Computed values

1. gaseous Sn(nBu)Cl2, name: butyldichlorotin: binary-encounter-Bethe (BEB) theory on G0W0 levels//ωB97X-D3(BJ) (remark: not checked against measurements) kiz (Maxwellian, Te = 2 eV) 5.8e-16 m³/s, kiz (Maxwellian, Te = 3 eV) 4.9e-15 m³/s, kiz (Maxwellian, Te = 5 eV) 3.2e-14 m³/s, kiz (Maxwellian, Te = 10 eV) 1.7e-13 m³/s
2. gaseous ZnMe2(NHMe2), name: (dimethylamine)dimethylzinc: binary-encounter-Bethe (BEB) theory on G0W0 levels//ωB97X-D3(BJ) (remark: not checked against measurements) kiz (Maxwellian, Te = 2 eV) 5.3e-16 m³/s, kiz (Maxwellian, Te = 3 eV) 3.9e-15 m³/s, kiz (Maxwellian, Te = 5 eV) 2.4e-14 m³/s, kiz (Maxwellian, Te = 10 eV) 1.2e-13 m³/s